DFT results

According to MACE-MPA-0 (machine-learned potential), Al2AsSb in Cm (Cm order with 61% unlike pairs) has an energy relative to the Cm order with 44% unlike pairs of -5.555 meV/atom.

According to GGA-PBEsol, indium aluminum antimonide (In2AlSb3) in Cm has an energy relative to the Cm order with 44% unlike pairs of -5.240 meV/atom.

At the GFN1-xTB (tight binding) level, aluminum gallium arsenide (AlGaAs2) in Cm (Cm order with 50% unlike pairs) shows an energy relative to the Cm order with 44% unlike pairs of -1.616 meV/atom.